Within DFT (r2SCAN), tetragonal FeTa2O6 (ferrous tantalate) (P4_2/mnm, #136) is found to have a magnetic moment per atom of 0.0 μ_B/atom.
orthorhombic AlScSe3 (Ama2, #40) was studied in diffusion Monte Carlo on cohesion (with LDA's fixed nodes), where its E_coh (DMC) equals 4.49 eV per atom.
Within r²SCAN, quasi-harmonic to first order, rhombohedral Ni12CaB6 (R-3m, #166) is found to have a r²SCAN orientation-averaged coefficient of linear thermal expansion at room temperature of 9.0 10⁻⁶/K, a mean αL (r²SCAN, 300–1000 K) of 10.4 10⁻⁶/K, an average Grüneisen parameter at room temperature (r2SCAN) of 1.47 and an isochoric temperature derivative of pressure at room temperature from r2SCAN of 5.06 MPa/K.
orthorhombic RuSc3C4 (Immm, #71) was studied in DFT (r2SCAN), where its formation energy equals -0.6 eV per atom.